Task: estimate the PBEsol ΔSCF on r2SCAN+rVV10 geometries result for a surface Ti atom (bonded to 5 O, and to F of the adsorbate; 1.5 Å below the adsorbate-free surface's top heavy atom) beside reacted HF (split into F (on Ti) and H (on O)) on OH-terminated anatase TiO2(001) (4.7 terminal OH nm⁻²) (θ = 0.78 nm⁻²) (remark: its lab check passed, but had no case like this; the real surface's full reconstruction is left out; other products may be lower; less sure for a transition metal in a compound).
Answer: Ti 2p3/2 chemical shift referenced to the substrate's own Ti 2p3/2 line 0.00 eV

Task: estimate the PBEsol ΔSCF on r2SCAN+rVV10 geometries result for a Ti atom (in C6H18N3Ti; bonded to 3 N and H, and to 2 Si of the surface) of reacted TiCp(NMe2)3 (split into C6H18N3Ti (on Si and Ti) and C5H5 (on Ti)) on bare C54-TiSi2(001) (coverage 0.64 per nm²) (remark: not checked against measurements; the thin slab distorts; the surface is metastable, as it has a lower form; other products may be lower; less sure for a transition metal in a compound).
Answer: core-level Ti 2p3/2 binding-energy shift (relative to Ti bonded to 3 N and 5 C in gaseous TiCp(NMe2)3, after adding the adsorbate-free surface's work function) -2.22 eV